PBEsol on HSE06 geometries run on α-quartz SiO2 (P3221), Ge on Si's site, charge -1, spin 1/2, about C1 symmetry, nucleus: O with 2 Si at 1.60 to 1.63 Å, 3.29 Å from the atom with the most spin (remark: a lower, rearranged state exists) finished: ¹⁷O hyperfine coupling (A_xx + A_yy + A_zz)/3 = -16.3 MHz, A_dip(¹⁷O) (A∥ = A_iso + 2A_dip) = -0.98 MHz, ¹⁷O quadrupole coupling constant = -5.39 MHz, integrated spin magnetization in the atom's Voronoi volume = 0.024 electrons
TASK run on As dangling bond (backed by one As, one Ga and one In) with S in place of the As near the interface of Al2O3 on As-terminated In0.5Ga0.5As(001), 0.9 Å deep in In0.5Ga0.5As, interface 1, top As-terminated In0.5Ga0.5As(001)/Al2O3 interface (remark: one site in one model; one charge is only metastable; includes a wider rearrangement of the stack; the same calculation in HSE06 missed its lab check) finished: energy of the -1/-2 transition level relative to the valence-band edge of In0.5Ga0.5As = -0.17 eV
r2SCAN (VASP) run on germanium (Fd-3m, cubic), carbon on a germanium site at a coherent twin boundary (CTB) on (111), in the q = 0 charge state (remark: not checked against measurements) finished: ΔE_seg (site adjacent to the fault plane, nearest position, negative = segregation favored) = 0.042 eV, minimum segregation energy among sites near the fault, negative if attractive = -0.012 eV, Δγ per 1% of sites (dilute random solution estimate) = -0.9 mJ/m²
DFT-HSE06 run on baddeleyite-type hafnia, fluorine on the oxygen site complexed with nitrogen on the oxygen site (F_O–N_O), charge -1, spin 1/2, on the O site with 4 Hf at a mean 2.20 Å and the O site with 3 Hf at a mean 2.08 Å, about C1 symmetry, nucleus: F with 3 Hf at 2.17 to 2.29 Å, part of the defect, 2.17 Å from the atom with the most spin finished: integrated spin magnetization in the atom's Voronoi volume = 0.010 electrons, site-projected net spin of p character (PAW sphere) = 0.001 electrons
optB88-vdW//r2SCAN+rVV10 run on amorphous Al2O3 with 7.2 OH per nm², reaction O-H* + MoCl5 → O-MoCl4* + HCl at a full inhibitor layer of acetylacetone (enol) (bound by Hacac + OH* → C5H7O2* + H2O; 3.6 per nm²), 1.11 nm² cell (remark: not checked against measurements; a surface atom is drawn up, over an unknown barrier; an unconfirmed saddle; one patch of a glass that a learned potential made; the slab has a lower form) finished: transition-state level, with the zero of energy at the separated reactants = 0.83 eV, transition-state energy difference between the inhibited and uninhibited surfaces (inhibited − uninhibited, each at its best site) = 2.06 eV
DFT-PBEsol run on C (Fd-3m), B migration by the vacancy mechanism, path: the lowest for long-range travel, on C's site, paired with a vacancy of C, charge -2 (remark: the pair may not be bound) finished: diffusion energy barrier = 3.35 eV
vdW-DF2 run on OH adsorbed on bare Cu(111), coverage 1.14 per nm², intact (remark: the same calculation in r2SCAN+rVV10 missed its lab check) finished: adsorption energy E_ads (negative = exothermic) = -2.90 eV
RPBE//rev-vdW-DF2 run on reaction Mo(N(CH3)2)2* + H* → Mo(N(CH3)2)* + HN(CH3)2* on Si-terminated Mo5Si3(110) (remark: the saddle is only one stage's, and another may be higher; DFT didn't follow the whole path) finished: activation energy relative to the separately adsorbed reactants = 0.90 eV
DFT-HSE06 run on 4H-silicon carbide, tungsten on the silicon site (W_Si), 4H polytype, charge +1, spin 1/2, on the quasi-cubic site of Si, about Cs symmetry, nucleus: Si with 4 C at 1.88 to 1.91 Å, 3.17 Å from the atom with the most spin, mean of 2 alike (remark: the isotropic part lacks core polarization) finished: ²⁹Si isotropic hf coupling (A_xx + A_yy + A_zz)/3 = -17.8 MHz, ²⁹Si anisotropic hyperfine parameter b (with A∥ = a + 2b) = -1.12 MHz
DFT-r2SCAN run on amorphous oxide with a metal composition of In:Ga:Zn = 1:2:1, O atom (bonded to 4 In; 2.88 Å from the defect) at an O vacancy (charge +2; the missing O was bonded to 2 In and 1 Ga; nearest metals In at 2.4 Å, Ga at 2.6 Å, Ga at 2.8 Å, In at 3.0 Å and Ga at 3.2 Å) (remark: not checked against measurements; a learned potential made the glass; without the cell's charged background, about 0.2 eV higher per unit of positive charge; with the core hole its sign may differ) finished: initial-state chemical shift of the O 1s binding energy from its mean in the defect-free film = 0.04 eV, initial-state contribution to the O 1s binding energy shift, referenced to the same atom with no defect present = 0.06 eV
transition-state theory on rev-vdW-DF2//r2SCAN+rVV10 run on wurtzite-type CoO(0001) surface with a bridging OH coverage of 5.7 nm⁻² (model of the native oxide of Co), reaction Ru(EtCp)2 → C14H17Ru* + H* (by C-H scission, and then H2O leaves to the gas; Ru(EtCp)2 = bis(ethylcyclopentadienyl)ruthenium) at a full inhibitor layer of aniline (bound by aniline + OH* → C6H6N* + H2O; 3.6 per nm²), less one molecule per cell,, A = 1.40 nm², P = 10 Pa (remark: not checked against measurements; an unconfirmed saddle; other bonds change too; the reference layer relaxed to a lower form; this method nearly closes the oxide's gap; with estimated vibrations) finished: log k_b (base 10, backward reaction, s⁻¹) at 250 °C = 9.9
LAK on r2SCAN geometries run on amorphous ternary oxide containing indium and zinc in a mole ratio of 5 to 1, O atom (bonded to 2 In and 1 Zn at 1.93 to 2.09 Å), quenched structure 2, no defects (remark: such values missed their lab check; a learned potential made the glass) finished: nuclear quadrupole coupling constant C_Q of ¹⁷O = 4.20 MHz
scalar-relativistic MP2 run on pair of neutral Sc and Xe atoms in vacuum, zero of energy at infinitely separated atoms, lowest electronic state obtained (remark: not checked against measurements) finished: interaction energy ΔE_int at 1.5 Å = 33.24 eV, interaction energy ΔE_int at 1.6 Å = 23.98 eV, interaction energy ΔE_int at 1.8 Å = 12.23 eV, interaction energy ΔE_int at 2 Å = 6.421 eV, interaction energy ΔE_int at 2.2 Å = 3.316 eV, interaction energy ΔE_int at 2.4 Å = 1.746 eV
PBEsol ΔSCF on r2SCAN+rVV10 geometries run on bare W(110) surface, surface W atom (bonded to H and 10 W, and to N of the adsorbate; 0.2 Å above the adsorbate-free surface's top heavy atom) beside reacted Ti(NMe2)4 (split into C8H23N4Ti (on W) and H (on W)), θ = 0.88 nm⁻² (remark: its lab check passed, but had no case like this; other products may be lower) finished: W 4f7/2 XPS peak position on a Fermi-referenced binding-energy scale calibrated with one measured line = 31.39 eV, W 4f7/2 CLS relative to the substrate component = 0.00 eV
DFT-PBEsol run on N vacancy in a stack of amorphous SiO2 sandwiched between TiN(001) electrodes, with an excess of 1.7 O per nm², topmost electrode plane facing the oxide at interface 1, 5 Ti ligands, N_s = 8.6×10¹³ cm⁻² (remark: one site in one model; only its sign was checked against measurements) finished: ΔΦ_e, positive for increasing effective work function = -0.02 eV
r2SCAN+rVV10//rev-vdW-DF2 run on reaction HMe-amd* → Me-amd* + H* on Si-terminated MnP-type RhSi(011) (axes b < a < c), HMe-amd: N,N'-dimethylacetamidine, Me-amd: N,N'-dimethylacetamidinate (remark: the same calculation in rev-vdW-DF2 missed its lab check) finished: E_a from the adsorbed reactant = 0.76 eV, E_TS − E(gas-phase reactant) = -1.54 eV
scalar-relativistic r2SCAN run on pair of neutral Pt and Au atoms in vacuum, lowest-energy state found, μ > 0 for Au(δ+) polarity finished: electric dipole moment μ(r = 1.6 Å) = 0.24 D, electric dipole moment μ(r = 1.8 Å) = 0.47 D, electric dipole moment μ(r = 2 Å) = 0.46 D, electric dipole moment μ(r = 2.2 Å) = -0.12 D, electric dipole moment μ(r = 2.4 Å) = -0.22 D
scalar-relativistic CCSD(T) run on pair of neutral O and Rh atoms in vacuum, zero of energy at infinitely separated atoms, lowest electronic state obtained (remark: not checked against measurements) finished: interaction energy ΔE_int at 0.3 Å = 2784.8 eV, interaction energy ΔE_int at 0.35 Å = 1893.5 eV, interaction energy ΔE_int at 0.4 Å = 1340.5 eV, interaction energy ΔE_int at 0.45 Å = 978.3 eV, interaction energy ΔE_int at 0.5 Å = 723.3 eV, interaction energy ΔE_int at 0.6 Å = 390.1 eV
RPBE run on interstitial C at the asymmetric 52.2° grain boundary (3 -4 0)/(2 -11 10) (Σ75) in bcc Mo, site ranked 133 of 140 from the most stable by a learned potential, 0.67 solute atoms per nm² (remark: not checked against measurements) finished: solute energy relative to that at its most favourable site in bulk Mo (negative values indicate a segregation tendency) = 0.00 eV
r2SCAN+rVV10//rev-vdW-DF2 run on atomic chlorine adsorbed on Al-terminated RuAl(100) (remark: the same calculation in rev-vdW-DF2 missed its lab check) finished: E_ads (negative if bound) = -4.20 eV, E_f (vs. HCl(g), H2(g)) = -1.93 eV
DFT-PBEsol run on substitutional La_Al in the TiN(001)-electrode/a-Al2O3/TiN(001)-electrode stack, 3.0 Å from the electrode's outermost atomic layer at interface 1, bonded to 4 O, 8.6×10¹³ cm⁻² (remark: one site in one model; includes a wider rearrangement of the stack; not checked against measurements) finished: formation energy at the electrode's Fermi level (against double hcp La and fcc Al) = -0.70 eV
r2SCAN+rVV10 run on epitaxial Nb strained to the in-plane lattice of V(100), 3 monolayers (remark: the slab's magnetism may be an artefact) finished: work function = 4.41 eV, min. distance, first deposited layer to substrate vanadium atoms = 2.53 Å, net Bader charge per atom of the first layer = -0.10 e, abs(m_s) per atom in the topmost layer, Hirshfeld partitioning = 0.00 μB, d-band center (ε_d) of the topmost layer relative to E_F = 0.71 eV
B3LYP-D4/C-PCM with no outer waters run on [Cu(N2H4)(H2O)5]²⁺ in aqueous solution, octahedral, doublet, ligand bound by 1 amine N; ligand, in any protonation state: hydrazine finished: d(O–H) of the most positively charged hydrogen = 0.972 Å, ZPVE = 468.9 kJ mol⁻¹, coordination number of Cu = 6
r2SCAN+rVV10 with HSE06 band edges run on AlIn3As4 (P-43m, cubic), carbon on the arsenic site (C_As), ordered alloy (remark: this method missed its lab check) finished: highest stable charge state = 0.00 e, lowest thermodynamically stable charge state = -1 e
r2SCAN on r2SCAN+rVV10 geometries run on bare NiAl(110), surface Ni atom (bonded to H, 6 Al and 4 Ni, and to Si of the adsorbate; level with the adsorbate-free surface's top heavy atom; one of 2 alike) beside reacted trisilylamine (split into H7NSi3 (on Al and Ni) and 2 × H (on Ni)), coverage 1.08 per nm² (remark: other products may be lower) finished: Ni Bader charge (ground state) = -1.30 e, Bader charge on core-ionised Ni, counting the hole's positive charge = -0.55 e, spread of initial-state Ni 2p3/2 binding-energy shifts over like sites (maximum minus minimum) = 0.09 eV
DFT-r2SCAN run on vanadium trialuminide (I4/mmm, tetragonal), native vanadium interstitial, Strukturbericht D0_22 (remark: not checked against measurements; a lower path may exist; uses lower magnetic states in which it wasn't relaxed) finished: activation volume of migration along the c axis = 1.8 Å^3, ν* (Vineyard), ∥ c = 77 THz, unstable-mode frequency (magnitude) at the saddle point for diffusion along [001] = 3.5 THz
HSE06 on r2SCAN geometries run on amorphous ternary oxide containing indium and zinc in a mole ratio of 2 to 1, O atom (bonded to 2 In and 2 Zn; 2.86 Å from the defect) at an O vacancy holding one H (charge +1; as H on metal; the missing O was bonded to 2 In and 2 Zn; nearest metals In at 2.1 Å, Zn at 2.2 Å, Zn at 2.6 Å, In at 2.6 Å and Zn at 3.3 Å) (remark: such values missed their lab check; a learned potential made the glass) finished: nuclear quadrupole coupling constant C_Q of ¹⁷O = -1.26 MHz
DFT-r2SCAN run on β-gallium(III) oxide, nitrogen interstitial (N_i), charge +2, C1 symmetry, atom: the defect's N, with 2 O and 1 Ga as neighbours finished: single-atom spring constant k_max along the stiffest direction with all other atoms clamped = 55.6 eV/Å², middle eigenvalue of the on-site force-constant matrix with all other atoms held fixed = 31.6 eV/Å², lowest eigenvalue of the single-atom Hessian (all other atoms frozen) = 4.65 eV/Å²
r2SCAN with spin–orbit coupling run on CuAu-type BiLi, DFT-r2SCAN optimised crystal structure finished: ballistic conductance per unit area across the (001) plane = 0.339 ×10¹⁵ S/m², ballistic conductance per unit area across the (100) plane = 0.602 ×10¹⁵ S/m², ballistic conductance per unit area across the (110) plane = 0.689 ×10¹⁵ S/m², ballistic conductance per unit area across the (101) plane = 0.556 ×10¹⁵ S/m², ballistic conductance per unit area across the (111) plane = 0.657 ×10¹⁵ S/m²
optB88-vdW//rev-vdW-DF2 run on the reaction H2O* + Cl* → HCl* + OH* on Al/Ir-terminated IrAl(110) (remark: the same calculation in rev-vdW-DF2 missed its lab check; no saddle, and the path may rise further) finished: energy barrier of the proposed pathway from the isolated adsorbed reactants = 0.85 eV
r2SCAN+rVV10 run on tetrakis(dimethylamino)hafnium (TDMAH) on clean iridium (111), non-dissociative adsorption, θ = 0.98 nm⁻² finished: adsorption-induced deformation energy of the surface = 0.38 eV, E(adsorbate in adsorbed geometry) − E(relaxed free adsorbate) = 3.05 eV, adsorbate-surface interaction energy relative to the deformed fragments = -7.47 eV, E_c^nl contribution to E_ads = -1.52 eV
PBE0-D3(BJ) on r2SCAN+rVV10 geometries run on Si44N62H26 supercell representing amorphous SiN:H with 20 at% H, reaction Si-H + HBr → Si-Br + H2 of one molecule with one Si-H bond, one 1.48 Å bond selected for low TS energy, d(Si–H) = 1.48 Å and d(Si–N) = 1.74, 1.75, 1.78 Å at the attacked Si, leaving H bonded to 1 Si (remark: barely checked against measurements; the glass is a bond-switching model; probably about 0.2 eV too low, to judge by coupled cluster on molecules) finished: reaction barrier measured from the free molecule and the empty glass = 0.72 eV, barrier to reaction from the molecule's energetically most favourable state beside the bond = 1.51 eV